DFT results

With r2SCAN+rVV10 with HSE06 band edges, we obtain for CaGeN2(100) covered by tetragonal ZrO2(100) a valence offset (film less substrate) of -1.89 eV and a conduction offset (film less substrate) of -0.21 eV.
With DFT-r2SCAN, we obtain for Pd2As on a BeTe(110) substrate an interface energy of 0.88 J/m².
With DFT-r2SCAN, we obtain for the a-GeSiO4–GaN interface (remark: a learned potential made the glass) an insulator density of 2.996 g/cm³ and an insulator's optical permittivity of 2.359.
Calculations on CdSnP2(100)/RbI(100) with r2SCAN+rVV10 yield a work of separation of 0.21 J/m², a shortest distance across of 2.90 Å and an interface dipole of 1.01 eV.
Calculations on the junction between Al0.5625Ga0.4375As and AlAs0.875Sb0.125, coherently strained to (001)-oriented GaAs with HSE06 + SOC yield an electron barrier from the first layer into the second of -0.290 eV, a hole barrier from the first layer into the second of -0.043 eV, a calculated first layer's gap of 1.956 eV and a calculated second layer's gap of 1.624 eV.
Calculations on Pnnm RuAs2(010) on I41/a SrAu2O4(100) with r2SCAN+rVV10 yield a work of separation of 1.91 J/m², a shortest distance across of 1.78 Å and an interface dipole of -0.43 eV.
Calculations on RuP2(010)/Ta3N5(001) with r2SCAN+rVV10 yield a work of separation of 1.80 J/m², a shortest distance across of 1.67 Å and an interface dipole of 1.80 eV.
With r2SCAN with HSE06 band edges, we obtain for a-Al2O3 with a crystalline TiC metal gate, with 4.5 O/nm² at the interface (remark: a learned potential made the glass; doubtful) a hole barrier of 4.674 eV.